{"compound": "monoclinic HfO2", "system": "manganese substitutional on hafnium, charge -2, spin 5/2, about C1 symmetry, nucleus: Mn with 7 O at 2.09 to 2.44 Å, part of the defect and with the most spin", "method": "r²SCAN on HSE06 geometries", "remark": "not checked against measurements", "nuclear quadrupole coupling constant of ⁵⁵Mn [MHz]": 17.2}